1. SrSi6 in P4/mmm: PET-OMat-S (machine-learned potential) (remark: doubtful: it relaxed to a cell whose proportions differ from the given one's by over 8%) cell volume per atom 19.5 Å3/atom
2. Sr2HfTiO6 in P4/mmm, at 7.5 GPa: WC cell volume per atom 12.4 Å3/atom